Computed values

When Zr₂Ru₃Sn (P3̄m1) is calculated with DFT (PBEsol) (remark: without LO-TO splitting), the highest zone-center phonon is 219 cm⁻¹.
We ran rVV10 on PbHgSe₂ (R3m) and found that its formation energy is -0.1 eV per atom.
When Ca2ZnNi2 (Immm) is calculated with DFT-LDA, the lowest optical phonon at the zone centre (negative if imaginary) is 124.6 cm⁻¹.
We ran DFT (PBEsol) on Ta₂AlW₆Ti₃ (Imm2) and found that its density of states within about 0.4 eV of the Fermi level is 0.928 states/eV per atom, its shear modulus (Hill average) is 78.09 GPa, its Young's modulus (Hill average) is 208.2 GPa, its highest zone-centre vibration of the computed cell is 308.7 cm⁻¹, its energy of mixing from TaW2Ti and AlW2Ti in the Imm2 structure is 27.50 meV/atom and its Poisson's ratio (Hill average) is 0.333.
When cubic perovskite BaMoO₃ (Pm3̄m) ([111] axis strained uniaxially by -3%) is calculated with SG4 (remark: without LO-TO splitting), the highest zone-center phonon is 582 cm⁻¹.
We ran HISS on Al₂Ga₂P₃As (Fmm2) and found that its volume is 21 Å³ per atom.
When ScPd₂CuGa₂ (P3̄m1) is calculated with DFT (PBEsol), the elastic constant C33 is 136.5 GPa, the elastic constant C44 is 16.86 GPa, the Poisson's ratio (Hill average) is 0.423, the longitudinal speed of sound in a polycrystal is 4.297 km/s, the transverse speed of sound in a polycrystal is 1.565 km/s and the elastic Debye temperature is 213.7 K.
When cubic ZrO₂ (Fm3̄m) is calculated with r2SCAN meta-GGA, the energy relative to the P21/c structure is 56.15 meV/atom.
When Sc₂MnAuC (P4/mmm) (at 4 GPa) is calculated with r2SCAN meta-GGA (remark: not the ground state; without LO-TO splitting), the highest zone-center phonon is 672 cm⁻¹.
When ZrCo₃B (Pm3̄m) (in the unit cell of ZrRh₃B) is calculated with PBEsol+SOC, the magnetic moment is 0.0 μB per atom.
We ran r2SCAN meta-GGA on Al₄AsSbBi₂ (P2/m) (at 2 GPa) and found that its volume is 23 Å³ per atom.
We ran r2SCAN meta-GGA on W₂CrSi₂C₅ (P3m1) and found that its magnetic moment is 0.2 μB per atom.
When Al5P4As (Imm2) is calculated with DFT (PBEsol) (remark: doubtful), the mean electronic relative permittivity is 8.573 and the long-wavelength refractive index (mean over directions) is 2.928.
Measurements on BN (hexagonal, P63/mmc) find a band gap of 6.4 eV (approximate). We ran DFT-LDA on BN (Fmm2) and found that its calculated band gap is 3.2 eV.
We ran WC on Ag₂Pd₃Sn₂ (R3m) and found that its density of states within about 0.2 eV of the Fermi level is 0.315 states/eV per atom.
When BaSnS₃ (R3̄c) is calculated with DFT-LDA, the formation energy is -1.2 eV per atom.
When SrNi₂Cd (R3̄m) is calculated with DFT-LDA (remark: without LO-TO splitting), the highest zone-center phonon is 254 cm⁻¹.
When BiIn2SbTe6 (Pm) (+3% biaxial strain in the (001) plane) is calculated with rVV10, the volume is 35 Å³ per atom.
We ran PET-OMat-S (machine-learned potential) on MgZrPdGa (F4̄3m) and found that its bulk modulus is 101 GPa.
When Nb₂Ni₃Co (R3̄m) (at 7.5 GPa) is calculated with HSE06 hybrid DFT (remark: without LO-TO splitting), the highest zone-center phonon is 421 cm⁻¹.
We ran PET-MAD-S 1.6 (machine-learned potential) on CV₂ (P3̄m1) ([112̄0] axis strained uniaxially by +2.4%) and found that its lowest optical phonon at the zone centre (negative if imaginary) is 216.6 cm⁻¹.
When Ga₂AlN₂P (Imm2) is calculated with WC, the elastic Debye temperature is 569.8 K.
We ran PET-OMat-S (machine-learned potential) on CsRb₂As (Fm3̄m) and found that its longitudinal speed of sound in a polycrystal is 2.245 km/s, its transverse speed of sound in a polycrystal is 1.184 km/s and its elastic Debye temperature is 113.9 K.
When Cs₂TiSe₃ (Cmcm) ((010) in-plane biaxial strain of +2%, no out-of-plane cell relaxation) is calculated with SG4, the energy relative to the unstrained cell is 3.634 meV/atom and the mean in-plane stress, positive in tension is 0.908 GPa.